Computed values

The (100) surface of Mg3WRh4 (space group I4/mmm) (8.7 Å film) was studied in HSE06, where its work function equals 4.40 eV.
Within WC, the (110) TiVO4 surface (space group Pmma) (7.9-Å-thick slab) is found to have a work function of 4.82 eV.